DFT results

conversion of adsorbed CH3C(CH)CHC(CH)CH3 and adsorbed oxygen into adsorbed CH3C(C)CHC(CH)CH3 and adsorbed OH on Ru(10-15)
functional: optB88-vdW//rev-vdW-DF2
remark: the same calculation in rev-vdW-DF2 missed its lab check
activation barrier from the separately adsorbed reactants: 1.11 eV

reaction Rh(hfac)* + O* → Rh* + CF3C(O)2CHC(CF3)O* on Rh(111), hfac: hexafluoroacetylacetonate
functional: rev-vdW-DF2
remark: this method missed its lab check; the saddle is only one stage's, and another may be higher; DFT didn't follow the whole path
activation barrier from the separately adsorbed reactants: 1.49 eV